DFT results

Within HLE17, rhombohedral Ag3Mn3VS8 [R-3m] is found to have a magnetic moment of 0.87 μB/atom.
Within mBJ, monoclinic BaPdSe2O6 [C2/c] is found to have a harmonic average of the effective mass of holes over crystal directions of 3.100 m_e.
Within WC, monoclinic BaPbHgO2Cl2 [Cm] is found to have an average volume per atom of 22.6 A^3/atom.
Within SCAN, cubic ordered Mg0.75Hg0.25S [P-43m] is found to have an average volume per atom of 23.3 A^3/atom.
tetragonal Sr2Li2CoO2Se2 [I4/mmm] was studied in PBEsol, where its DOS near E_F (about ±0.2 eV) equals 0.365 states/eV per atom, its spin polarisation of the electronic states near the Fermi level equals -80.54 % and its largest local spin magnetic moment μ_spin equals 1.939 μB.
Within DSH, CsPbInCl6 [P312] (-0.75% biaxial strain in the (0001) plane) is found to have a calculated E_g^dir of 6.574 eV.
Se2S [P21] (-3.6% biaxial strain in the (001) plane, other dimensions held) was studied in HSE06+D3, where its calculated E_gap equals 2.46 eV.
Within LAK, hexagonal K2Cu [P6/mmm] is found to have a DOS near E_F (about ±0.2 eV) of 0.392 states/eV per atom and a Fermi-surface average of v_F of 6.420 10⁵ m/s.
AuTaBr6 [R-3] (at 2 GPa) was studied in r2SCAN (remark: doubtful), where its harmonic average of the effective mass of holes over crystal directions equals 0.608 m_e.
tetragonal Na4UO5 [I4/m] (under uniaxial strain of +2.25% in the [001] direction) was studied in PBEsol, where its E(ε) − E(0) equals 2.706 meV/atom and its σ (uniaxial, tension positive) equals 2.878 GPa.
Within PET-OMat-S (machine-learned potential), tetragonal Mo2WGe2 [P4/mbm] is found to have an arithmetic mean of the Voigt and Reuss shear moduli of 62.15 GPa, a Young's modulus (Voigt–Reuss–Hill average) of 169.1 GPa, an elastic constant C11 of 254.3 GPa, an elastic constant C12 of 189.7 GPa, an elastic constant C13 of 168.8 GPa and an elastic constant C33 of 252.8 GPa.
Within PBEsol, trigonal MoRuIrO6 [P3m1] (biaxially strained by -3.6% in the (0001) plane) is found to have an average volume per atom of 9.7 A^3/atom.
Within HSE06, La2Ir3PdSi4 [P-4m2] is found to have an average volume per atom of 17.6 A^3/atom.
Within HSE06, Ir5Zn3 [Cmmm] is found to have a DOS near E_F (about ±0.2 eV) of 0.571 states/eV per atom.
Within rigid-ion Morse (force field), zircon (ZrSiO4) (biaxially strained by +1% in the (110) plane) is found to have an E(ε) − E(0) of 2.364 meV/atom and an average in-plane stress (tensile positive) of 3.425 GPa.
Na2TlNbO4 [I-42m] (+2% biaxial strain in the (110) plane) was studied in mBJ, where its harmonic average of the effective mass of holes over crystal directions equals 2.386 m_e.